Simulation summary

With r2SCAN, we obtain for Ti2MoAlN2 (space group Imm2) (remark: without LO-TO splitting) a top zone-centre optical mode of 674 cm⁻¹.
With rVV10, we obtain for PtSeTe (space group C2/m) (+1.5% shear strain between [010] and [001]) (remark: without LO-TO splitting) a top zone-centre optical mode of 193 cm⁻¹.